Simulation summary

tetragonal MgZn4Se2Te3 (space group No. 119) by SevenNet-0 (machine-learned potential) => softest optical mode frequency at q = 0 (negative if unstable) 40.21 cm⁻¹
rock salt ScSe, +2% biaxial strain in the (001) plane by DFT-PBEsol => softest optical mode frequency at q = 0 (negative if unstable) 214.7 cm⁻¹
orthorhombic Zr3Mo (space group No. 71) by DFT (r2SCAN) => softest optical mode frequency at q = 0 (negative if unstable) -49.51 cm⁻¹
tetragonal RuNiCu (space group No. 99), on the lattice of CoNiCu by DFT-PBEsol => softest optical mode frequency at q = 0 (negative if unstable) 103.5 cm⁻¹